DFT results

CrO(OH) (Pnma)
functional: DFT-r2SCAN
calculated VBM–CBM gap: 2.6 eV
lab value: CrO(OH) (phase not stated): optical gap 3.0 eV (n-type inner layer of passive film on Cr, pH 8.5 buffer, photocurrent spectroscopy)

trigonal Li3LaAs2 (P-3m1)
functional: DFT-HSE06
calculated VBM–CBM gap: 0.9 eV

monoclinic Ni2PtP6 (P21)
functional: DFT-HSE06
calculated VBM–CBM gap: 0.0 eV

Tl2ZnF4 (I4/mmm)
functional: DFT-HSE06
calculated VBM–CBM gap: 4.9 eV

orthorhombic Li3P2O2N3 (Cmc21)
functional: DFT-r2SCAN
calculated VBM–CBM gap: 6.2 eV

inverse spinel nickel cobaltite (Imma)
functional: DFT-HSE06
calculated VBM–CBM gap: 1.4 eV

tetragonal RaSrSnO4 (P4/nmm)
functional: DFT-r2SCAN
calculated VBM–CBM gap: 3.3 eV

Li2CrO3 (P-1)
functional: r2SCAN+U
calculated VBM–CBM gap: 1.6 eV

monoclinic tantalum oxytrifluoride (P21)
functional: DFT-HSE06
calculated VBM–CBM gap: 6.0 eV

LiScRhBi (F-43m)
functional: DFT-HSE06
calculated VBM–CBM gap: 0.6 eV

monoclinic Rb2Tl2Se5 (C2/c)
functional: r2SCAN+rVV10
calculated VBM–CBM gap: 1.3 eV

tetragonal MnAl2Te4 (I-42m)
functional: DFT-HSE06
calculated VBM–CBM gap: 2.0 eV

monoclinic Ca2Co2Si (C2/c), spin polarization neglected
functional: DFT-r2SCAN
calculated VBM–CBM gap: 0.0 eV

zinc-blende magnesium selenide (F-43m)
functional: r2SCANh
calculated VBM–CBM gap: 3.9 eV
lab value: band gap 4.05 eV (zinc blende, 300 K)

tetragonal Hf2Co3BeSi4 (P-4m2)
functional: DFT-r2SCAN
calculated VBM–CBM gap: 0.0 eV

tetragonal BaCdCo2O5 (P4/mmm)
functional: r2SCAN+U+rVV10
calculated VBM–CBM gap: 0.0 eV

orthorhombic KBa2Ta3O10 (Amm2)
functional: DFT-r2SCAN
calculated VBM–CBM gap: 1.4 eV
lab value: KBa2Ta3O10 (phase not stated): band gap 3.5 eV (powder)

Ta3WC3 (R3m)
functional: r2SCAN+rVV10
calculated VBM–CBM gap: 0.0 eV

trigonal germanium nitride (P3m1)
functional: DFT-r2SCAN
calculated VBM–CBM gap: 0.2 eV

KLaTi2O6 (I-42m)
functional: DFT-HSE06
calculated VBM–CBM gap: 3.4 eV

Li3Y2P3 (R-3m)
functional: DFT-HSE06
calculated VBM–CBM gap: 0.3 eV

orthorhombic EuScAl2O6 (Pmc21)
functional: DFT-r2SCAN
calculated VBM–CBM gap: 0.7 eV

ZnThO3 (Pnma)
functional: DFT-r2SCAN
calculated VBM–CBM gap: 4.0 eV

monoclinic Na2GeS3 (Cc)
functional: r2SCAN+rVV10
calculated VBM–CBM gap: 3.0 eV